First-principles data

ordered ZnTe0.125Se0.875 (space group F-43m) / r2SCAN+rVV10 / elastic shear modulus: 29 GPa / Young modulus: 76 GPa
La36NbW5O72 (space group P-1), element: Nb / a learned potential, harmonic, on a structure that the potential relaxed and DFT didn't / MLIP-predicted lowest ω_opt(Γ) (< 0 if imaginary): -1095 cm^-1 / ML-potential frequency of the top Gamma-point phonon excluding the LO shift: 766 cm^-1 / wavenumber of the largest imaginary mode from a machine-learned force field (written as negative, 0 if absent): -1095 cm^-1 / upper limit of the phonon spectrum predicted by an ML potential: 776 cm^-1
LaAsO4(001) (space group I4_1/a) / r2SCAN meta-GGA (remark: on (001), next to O) / EFS(H2 dissociation, adjacent fragments, r²SCAN): -0.89 eV
Ba2MgAsP (space group C2/m) / r2SCAN meta-GGA / volume: 31.1 Å³ per atom
Ru3Os (space group P63/mmc), (30-31) surface / r2SCAN meta-GGA / surface energy: 3.37 J m⁻²
Zn3BeSe4 (space group P-43m) / HSE06 hybrid DFT / calculated band-gap energy: 2.93 eV
La2Rh3Al5 (space group Ibam) / r2SCAN meta-GGA / ΔE_H* (r2SCAN): -0.47 eV / ΔE_S* (r2SCAN): -2.497 eV / r2SCAN adsorption energy of H relative to that of S: 2.03 eV
MgPtSi (space group Pnma) / r2SCAN meta-GGA / calculated band-gap energy: 0.00 eV; vs expt.: MgPtSi (phase not stated): band gap 0 eV (a metal, no gap)